Crystal  Case  Theory  Remark  ¹⁷O C_Q [MHz]
amorphous InGaZnO4 cooled from the melt at 3 K/ps  O atom (bonded to 1 In, 1 Ga and 1 Zn; 2.50 Å from the defect) at interstitial H (charge -1; as a hydroxyl; nearest metals Ga at 2.4 Å, In at 2.6 Å, Ga at 2.7 Å, Ga at 2.9 Å and Zn at 3.1 Å)  LAK on r2SCAN geometries  such values missed their lab check; a learned potential made the glass; metals trap two of the electrons, and in HSE06 such forms are almost never as stable as charge +1  -4.83